crystal, symmetry, functional, result
SrMg2Pt intermetallic, Cmcm, DFT-r2SCAN, average on-site force constant of Sr 55 N/m; average on-site force constant of Mg 67 N/m; average on-site force constant of Pt 76 N/m
perovskite potassium nickel trifluoride, Pm-3m, r²SCAN+U, average on-site force constant of K 44 N/m; average on-site force constant of Ni 237 N/m; average on-site force constant of F 100 N/m